compound; space group; system; method; remark; result
cubic Ni₃Si (trinickel silicide); Pm3̄m; P in an interstitial position, alternative low-energy site, P coordinated by 8 Ni and 2 Si, 1.01 Å from the nearest ideal Ni position, with host Ni displaced off-lattice; r²SCAN; -; "shortest P-Ni distance 1.97 Å; shortest P-Si distance 2.29 Å"
clean Si(001)-(2×1) apart from the reaction site; -; reaction I* + H* → HI(g) (recombinative desorption) at facing atoms of two dimer rows (Si-I and Ge-H), 2.36 nm² simulation cell; HSE06-D3(BJ)//r²SCAN+rVV10; "r2SCAN+rVV10 missed its lab check on barriers; a state with two lone dangling bonds may have a lower, spin-polarized form; no saddle was found"; activation barrier 2.40 eV
isolated Fe adatom at the B-type step (triangular microfacet) on Ti(0001); -; -; transition-state theory on RPBE with PBEsol's prefactor; "the same calculation in r2SCAN+rVV10 missed its lab check on barriers; the adatom is metastable, as it's lower once it enters or rearranges the surface; functionals disagree on its spin; the prefactor is assumed, and may be tenfold off"; "rate per path of hopping along the step's foot (25 °C) 4.7e+09 s⁻¹; rate per path of hopping along the step's foot (100 °C) 1.7e+10 s⁻¹; rate per path of hopping along the step's foot (250 °C) 7.3e+10 s⁻¹"
4H-silicon carbide; -; Ga-B pair (Ga_Si–B_C), 4H, charge state -1, S = 1/2, hexagonal Si and quasi-cubic C sites, approximately Cs symmetry; PBEsol on HSE06 geometries; -; "net spin on all the B atoms 0.36 electrons; net spin on all the C atoms 0.39 electrons; net spin on all the Ga atoms 0.13 electrons; net spin on all the Si atoms 0.12 electrons"
cubic boron arsenide; F4̄3m; Bi substitutional on B, charge +2, atom: B with 4 As at 2.05 to 2.08 Å, 3.5 Å from the defect; r²SCAN ΔSCF; "such values missed their lab check, which had only other elements; one k-point can split like atoms by about 0.3 eV"; "core-level B 1s binding-energy shift (relative to the perfect crystal) 0.86 eV; initial-state part of the B 1s shift (relative to the perfect crystal) 0.89 eV; final-state (screening) part of the B 1s shift (relative to the perfect crystal) -0.03 eV"
tetragonal ZrO₂:Sn (P42/nmc, Sn at 6.25% of cations); -; in-plane lattice fixed to the polar phase's (111) plane at +2% biaxial strain, most stable orientation of this phase, one Zr₃₀Sn₂O₆₄ special quasirandom structure; r²SCAN+rVV10; the tetragonal cell is distorted, and is tetragonal only on average; "mean Bader charge of Sn 2.59 e; mean Bader charge of Zr 2.69 e; mean Bader charge of O -1.34 e"
a regular Ga-O bond near the interface of SiO2 on the polar faces of GaN; -; 0.0 Å into the GaN from interface 1, the Ga face, (0001), of GaN against SiO2, total charge 0, reaction: Ga-O + H2 → Ga-H + H-O; RPBE + transition-state theory with a kT/h prefactor; "one path at one site in one model; an end point may not be fully relaxed; not checked against measurements"; "log10 of the zero-point-corrected forward rate per second (at 125 °C) 10.4; log10 of the zero-point-corrected forward rate per second (at 400 °C) 11.7; log10 of the zero-point-corrected reverse rate per second (at 125 °C) 2.1; log10 of the zero-point-corrected reverse rate per second (at 400 °C) 6.8"
reaction Rh(CH2CHCHCH2)(Cp)* + H* → Rh(CH2CHCHCH2)* + CpH* on Rh(111) precovered with 12.7 H per nm²; -; periodic surface cell of 1.57 square nanometres; rev-vdW-DF2; the barrier may be too low, as DFT didn't follow the whole path; "Rh-C distance in the transition state (breaking bond) 2.40 Å; C-H distance in the transition state (forming bond) 1.60 Å; magnitude of the transition state's imaginary frequency (rigid slab) 567 cm-1; net Bader charge on the adsorbate in the transition state 0.18 e; zero-point correction to the forward barrier -0.02 eV"